Calculations on SiHMe3 adsorbed on Si(100)-(2×1), with one F on each dimer atom (coverage 0.85 per nm², intact) with r2SCAN+rVV10 (remark: at best metastable, as a reacted form is lower in r2SCAN+rVV10) yield a minimum nonbonded Si(ads)···F(surf) distance of 3.23 Å and a largest change in d(Si–H) from the free to the adsorbed molecule of 0.025 Å.